Simulation summary

- Ti₆Al₂O [#225]: r²SCAN lightness in the CIE L*a*b* color space 76, a* coordinate in CIELAB color space -1, yellowness (b*) -7, CIELAB chroma C* 7
- Cs₂AcPuO₆ [#225]: r²SCAN+U energy above hull (E_hull) 9 meV/atom, theoretical density 7.44 g cm⁻³
- Cr2RhTe6 [P-31m]: HSE06 theoretical bandgap 0.00 eV
- GaPaS₄ [#141]: r²SCAN shifted to the HSE06 gap theoretical absorption threshold measured from the band-gap energy 0.06 eV, direct absorption onset at α = 10 μm⁻¹ 2.21 eV, linear absorption coefficient (direct transitions, 589 nm) 3.4 per μm, ideal solar conversion efficiency of a 0.5 micron thick PV cell without phonon-assisted absorption 24.3 %
- TaNb₁₄Ge [#123]: r²SCAN real permittivity ε′ at 633 nm -9.1, Im(ε) at 633 nm 21
- Y₂TiIr₃ [#194]: r²SCAN imaginary part of the dielectric constant due to interband transitions at 0.5 eV 88, imaginary part of the dielectric constant due to interband transitions at 0.75 eV 45, imaginary part of the dielectric constant due to interband transitions at 1 eV 28, imaginary part of the dielectric constant due to interband transitions at 1.25 eV 26, imaginary part of the dielectric constant due to interband transitions at 1.5 eV 25, imaginary part of the dielectric constant due to interband transitions at 2 eV 24
- ZrTi₂Al₃ [#65]: r²SCAN C11 177 GPa, C12 85.0 GPa, C13 74.3 GPa, C22 181 GPa, C23 75.1 GPa, C33 182 GPa
- PbThI6 [P-31c]: r²SCAN+rVV10 average Bader volume per Pb atom 26.9 Å3, average Bader volume per Th atom 23.1 Å3, average Bader volume per I atom 50.4 Å3
- Fr₂LiEuI₆ [#225]: r²SCAN+rVV10 net spin moment 0.60 μ_B/atom
- SrBiGaO₅ [#15]: r²SCAN density-of-states mass of conduction electrons 0.38 m_e, effective density of states for electrons at T = 300 K 6e+18 cm^-3, energy offset of the second conduction band from the first 2.12 eV, effective mass of a hole (m*_h) 3.6 m_e, DOS effective mass m*_DOS (holes) 7.9 m_e, effective valence band density of states (300 K) 5.5e+20 cm^-3
- Cs₃YTa₂O₈ [#164]: r²SCAN V_zz(Y) 0.48 ×10²¹ V/m², η_Q(Y) 0.00, V_zz(Ta) 1.17 ×10²¹ V/m², η_Q(Ta) 0.00, Ta quadrupolar coupling magnitude 89.6 MHz, highest nuclear quadrupole resonance frequency of tantalum 19.2 MHz
- C₂H₉FeNO₇P₂ [#2]: HSE06 theoretical bandgap 4.22 eV